DFT results

vdW-DF-C09 run on wurtzite BeTe (space group P63mc), -0.75% biaxial strain in the (0001) plane finished: strain energy per atom = 1.680 meV atom⁻¹, avg. in-plane stress (+ = tension) = -1.638 GPa
PBE+D3 run on As2Se3, sheet, +2.4% biaxial strain in its plane finished: strain energy per atom = 4.384 meV atom⁻¹, average in-plane stress (tensile positive) = 0.639 N/m
CHGNet 0.3.0 (machine-learned potential) run on MgZn2O3 (space group P3m1), -3% biaxial strain in the (0001) plane (remark: without LO-TO splitting) finished: highest Γ-point phonon frequency = 576 cm^-1
DFT-PBEsol run on NaCl-type CdTe finished: density of states N(E) averaged over approximately E_F ± 0.2 eV = 0.456 states/eV per atom, average electron speed at the Fermi level = 5.416 10⁵ m/s
DFT (LDA) run on Hf2O8TiZr (space group P-4m2, #115), biaxially strained by +2.4% in the (001) plane (remark: without LO-TO splitting) finished: highest Γ-point phonon frequency = 671 cm^-1
revPBE run on Br3CsTi (space group P6_3/mmc, #194), +3% [1-100] uniaxial strain, lateral dimensions fixed finished: net magnetization = 0.30 μB per atom
rev-vdW-DF2 run on GeSb2Se2Te2 (space group R3m, #160) finished: average volume per atom = 28.5 Å^3/atom
PET-OMat-S (machine-learned potential) run on MnFeCo2 (space group Imm2), +1.2% biaxial strain in the (001) plane finished: strain energy per atom = 3.331 meV atom⁻¹, avg. in-plane stress (+ = tension) = 3.717 GPa